First-principles data

According to GGA-PBEsol, Ca2GeF8 (C2/m, no. 12) (using the Sr2GeF8 cell parameters) has an effective mass of electrons of 0.72 m0.